Computed values

We ran optB88-vdW//rev-vdW-DF2 on the reaction Ir(MeCp)(cod)* → Ir(MeCp)* + cod* on Ir(211) (cod: 1,5-cyclooctadiene) (remark: the same calculation in rev-vdW-DF2 missed its lab check; DFT didn't follow the whole path; an earlier saddle may be higher) and found that its forward activation barrier from the adsorbed reactant is 0.82 eV and its apparent activation energy relative to the gas-phase reactant is -3.43 eV.

When hydrogen-occupied oxygen vacancy (one H) in amorphous InGaZnO₄ (mean over 4 sites with 1 In + 1 Ga + 2 Zn around the site) is calculated with HSE06 (remark: a learned potential made the glass; not checked against measurements; in r2SCAN it would probably ionise first at some sites), the min. single-hop energy barrier for hydroxyl formation from H bound to metal, charge state +1 is 1.58 eV.

We ran RPBE//rev-vdW-DF2 on the reaction SiCl4* → SiCl3* + Cl* on Si-terminated Mo3Si(110) (remark: DFT didn't follow the whole path) and found that its apparent activation energy relative to the gas-phase reactant is 0.92 eV.

When the reaction cyclo[CH(SiH2)CHCHCHCH]* → (Cp)* + SiH2* on Si-terminated C49-TiSi2(021) (axes a < c < b) is calculated with harmonic transition-state theory on r²SCAN+rVV10//rev-vdW-DF2 (remark: the same calculation in rev-vdW-DF2 missed its lab check on barriers), the log10 of the forward rate constant in s⁻¹ at 200 °C is 6.0, the log10 of the forward rate constant in s⁻¹ at 300 °C is 7.6, the log10 of the forward rate constant in s⁻¹ at 400 °C is 8.8 and the common logarithm of the rate constant of the back reaction in s⁻¹ per site, at 300 °C and unit coverages is 6.3.

When (Gd,Ti):Hf₀.₅Zr₀.₅O₂, tetragonal P42/nmc, 6.25% Gd plus 3.12% Ti cation-site substitution with compensating vacancies on 1.56% of O sites (zero external stress, random alloy modelled by one Zr₁₅Hf₁₄Gd₂TiO₆₃ SQS) is calculated with r²SCAN+rVV10, the mean net Bader charge of Gd is 2.22 e, the mean net Bader charge of Hf is 2.74 e, the mean net Bader charge of Zr is 2.69 e, the mean net Bader charge of Ti is 2.32 e and the mean net Bader charge of O is -1.36 e.

When Pt_Si–V_Si defect complex in Pt₂Si (space group I4/mmm, No. 139) is calculated with r²SCAN (remark: not checked against measurements; a lower path may exist), the activation volume of migration in the basal plane is 3.6 Å^3, the in-plane attempt frequency ν* (Vineyard), basal plane is 180 THz and the unstable-mode frequency (magnitude) at the saddle point for a jump in the ab plane is 3.3 THz.

We ran HSE06 ΔSCF on r²SCAN+rVV10 geometries on a C atom (in C9H24HfN3; bonded to 3 H and N; one of 3 alike) of the adsorbed product of the step Si-H* + Hf(NEtMe)4 → Si-Hf(NEtMe)3* + HNEtMe on Si₀.₅Ge₀.₅(100)-(2×1):H with one H per dimer atom (θ = 0.82 nm⁻²) (remark: its lab check passed, but had no case like this; one random arrangement of the alloy; the product may have lower forms) and found that its carbon 1s ionisation energy referred to the adsorbate-free surface's vacuum level after calibration against a single measured line is 290.30 eV.

When a free pair of neutral tin and xenon atoms (lowest electronic state located, positive if the negative end points away from Xe) is calculated with scalar-relativistic r²SCAN, the μ at 1.4 Å separation is 4.10 D, the μ at 1.5 Å separation is 4.30 D, the μ at 1.6 Å separation is 4.43 D, the μ at 1.8 Å separation is 4.48 D, the μ at 2 Å separation is 4.29 D and the μ at 2.2 Å separation is 3.93 D.

We ran PBEsol ΔSCF on r²SCAN+rVV10 geometries on a surface Ru atom (bonded to O and 9 Ru, and to Se of the adsorbate; 1.1 Å below the adsorbate-free surface's top heavy atom; one of 2 alike) beside reacted H2Se (split into HSe (on Ru) and H (on Ru)) on (0001) face of ruthenium with 25% of its hcp hollows filled by oxygen in a 2×2 superstructure (θ = 0.99 nm⁻²) (remark: its lab check passed, but had no case like this; other products may be lower) and found that its binding energy of the Ru 3d5/2 photoemission line (zero at the Fermi level, calibrated using one measured line) is 280.02 eV and its binding energy offset of the ruthenium 3d5/2 photoemission peak from the substrate's own peak is 0.03 eV.

When an O atom (neighbours Zn at 2.01 Å (which has 4 O), Ga at 2.06 Å (5 O), Zn at 2.16 Å (5 O), In at 2.21 Å (6 O)) in amorphous In-Ga-Zn oxide (In:Ga:Zn = 1:3:6) (defect-free, quenched sample 4, 1 eV broadening, energy scale calibrated to ZnO's measured peak) is calculated with r²SCAN with half a core hole (remark: such values missed their lab check; a learned potential made the glass), the O K-edge absorption onset at a cross section of 0.25 Mb is 531.96 eV, the center of gravity of the O K-edge absorption from 528 to 548 eV is 538.43 eV, the O K-edge NEXAFS peak position (1st of 3) is 534.2 eV, the absorption peak position E_peak at the O K edge (peak 2 of 3) is 536.9 eV and the O K-edge photoabsorption peak location (no. 3 of 3) is 539.9 eV.

When a Cl atom (bonded to Zr of the surface; accepting an H bond from O) of reacted Si(nPr)Cl3 (split into C3H7Cl2Si (on O and Zr) and Cl (on Zr)) on hydroxyl-covered monoclinic ZrO₂(1̄11) with a bridging OH density of 4.5 × 10¹⁴ cm⁻² (θ = 0.75 nm⁻²) is calculated with PBEsol ΔSCF on r²SCAN+rVV10 geometries (remark: its lab check passed, but had no case like this; other products may be lower), the chlorine 2p3/2 ionisation energy referred to the adsorbate-free surface's vacuum level after calibration against a single measured line is 202.44 eV.

We ran HISS + one-dimensional multiphonon theory with HSE06 coupling on a Pt atom occupying a Hf lattice site (PtHf) in HfZrO₄ (space group Pc, No. 7) (total magnetic moment 1 μB for q = -5 and 0 μB for q = -6) (remark: it has rearranged away from the named sites; one charge is never the lowest (negative U); an unsure charge correction; the repulsion is overstated; such values missed their lab check badly, and real capture can be far faster) and found that its direct multiphonon-emission cross section for conduction-band electron capture at 300 K, q = -5 is 5e-23 cm².